Simulation summary

According to DFT (LDA), CdZnAl2Ga2O8 (space group Imm2) (remark: doubtful: it includes the strain energy of another functional's geometry) has an alloy formation enthalpy from the F-43m parent compounds CdZnGa4O8 and CdZnAl4O8 of 4.823 meV per atom.